First-principles data

Calculations on the (100) surface of LaRhPF (space group P4/nmm) (9.7 Å film) with DFT-PBEsol (remark: doubtful: the gap is so narrow that the bands may be crossed or inverted) yield a calculated electronic band gap of 0.10 eV.
Calculations on monoclinic Bi3Te2Se2 (110) (space group C2/m) (8.3 Å film) with DFT-HSE06 yield an ionization energy of 4.47 eV.
Calculations on the (110) surface of Y5Bi4Se (space group I4/m) (13.7 Å film) with SevenNet-l3i5 (machine-learned potential) yield an E_surf of 0.69 J/m2.
Calculations on triclinic Co4Cu3PtNi6 (space group P1) with MACE-MPA-0 (machine-learned potential) yield a transverse elastic wave velocity in the polycrystal of 2.945 km/s and a Θ_D (elastic) of 432.7 K.
With PET-MAD-S 1.6 (machine-learned potential), we obtain for monoclinic Sr8RhAu2 (space group C2/m) a formation energy from the elements of -0.38 eV/atom.
With r²SCANh, we obtain for S substituting for O (site 2 of 2) in Mg5VO6 (space group C2/m) (1 in 18) a calculated widest band gap in the vicinity of the Fermi level of 2.794 eV, a calculated HOMO-LUMO energy gap ΔE_HL of 2.794 eV, a M_tot per cell of 9 μB and a maximum local spin moment of 2.407 μB.
With DFT-r2SCAN, we obtain for an Ag_Cu center in tetragonal copper(II) chromite (space group I41/amd) (1 in 4) an energy of substitution of 1.26 eV.
Calculations on a (100) film of Ni3Ge (about 9 Å thick, with Cu for the outermost Ni) with DFT-PBEsol yield an avg. NN distance r_NN of 2.457 angstrom, a thickness t measured between outermost atomic centres of 7.396 angstrom and a separation between a replacement atom and the closest atom in the rest of the thin film of 2.474 angstrom.
With DFT-r2SCAN, we obtain for tetragonal YZr2Zn (110) (space group P4mm) (9.3 Å film) a work function of 3.36 eV.
With DFT-PBEsol, we obtain for Ge substituting for C (site 2 of 2) in CsCaCO3F (space group P-62m) (1 in 6) an energy of substitution of 2.00 eV.
Calculations on Sc3Ru2Ni (space group P4/mmm) with DFT (LDA) yield a density of states within about 0.4 eV of the Fermi energy of 0.573 states/eV per atom.
With DFT-HSE06, we obtain for S substituting for O (site 3 of 3) in Lu2Ge2O7 (space group C2/m) (1 in 21) a calculated widest band gap in the vicinity of the Fermi level of 4.599 eV and a calculated HOMO-LUMO energy gap ΔE_HL of 4.599 eV.